DFT results

We ran HSE06@PBE on a sheet of BaSnF4 (P4/nmm) (2 layers) and found that its VBM depth below vacuum is 6.30 eV. When orthorhombic TiZr2NbO8 (Pmmm) is calculated with MACE-MPA-0 (machine-learned potential), the formation energy from the elements is -3.15 eV per atom. When SnSiO4 (C2) is calculated with PBE, the theoretical band gap E_g is 2.44 eV. When orthorhombic Be2ZnF6 (C222) is calculated with HSE06@PBE, the theoretical band gap E_g is 8.40 eV. When Pb incorporated on the Sb sublattice (PbSb) in rhombohedral BiSbSeTe2 (R3m) (1/7 substitution) is calculated with PBE+D3(BJ), the ΔE_sub is -0.05 eV. We ran LDA on an isolated sheet of hexagonal WS2 (P6_3/mmc) (N = 2 layers) and found that its cleaving energy is 0.34 J m-2. When the (110) surface plane of tetragonal LaNO4 (I4_1/amd) (7.5-Å-thick slab) is calculated with PBE, the VBM depth below vacuum is 6.07 eV. When orthorhombic HfTiGe2 (Amm2) is calculated with LDA, the volume per atom is 16.5 A^3/atom.